First-principles data

Within rVV10, C8H18N2O4 [C2/m] (remark: without LO-TO splitting) is found to have an ω_max(Γ) of 3046 1/cm.
Within r²SCAN, CaNiN [P4/mmm, no. 123] (+1.6% axial strain along [001] at fixed cross-section) is found to have a density of states N(E) averaged over approximately E_F ± 0.2 eV of 0.515 states/eV per atom, a ⟨v_F⟩ of 4.476 10⁵ m/s, a strain energy of 5.639 meV per atom and a uniaxial stress σ (positive in tension) of 7.556 GPa.
Within mBEEF, Ti4CrN4 [I4/m, no. 87] (biaxial ε_∥ = +3.6%, (001) plane) is found to have a density of states N(E) averaged over approximately E_F ± 0.2 eV of 0.487 states/eV per atom, a spin polarisation of the electronic states near the Fermi level of 10.05 % and a maximum local spin moment of 2.952 μB.
Cd2GeSiN4 [I-42m] (+3% biaxial strain in the (001) plane, other dimensions held) was studied in HSE, where its calculated band gap equals 1.35 eV.